Simulation summary

Formula; Space group; Case; Method; Remark; Hole mass (harmonic mean over directions) [m_e]
Ga3AlB2N6; Amm2; at 2 GPa; rev-vdW-DF2; doubtful; 0.603
LuNbO4; P-4m2; -; TPSS; -; 1.333
Si3GeO8; Pmmm; -; PBEsol; -; 1.247
Ti3GeO8; P3m1; +1% biaxial strain in the (11-20) plane; PBEsol; doubtful; 1.330
WMoO6; -; 2D sheet, +1.5% uniaxial strain along a shortest lattice vector, other dimensions held; revTPSS; -; 1.175
Zn2Te3O8; C2/c; -; PBEsol; doubtful; 4.466
ZnSnO3; Pnma; on the lattice of CdSnO3; PBE; -; 2.272
SnSi6C7; R3m; -1.5% uniaxial strain along [0001]; PBEsol+D3; -; 0.603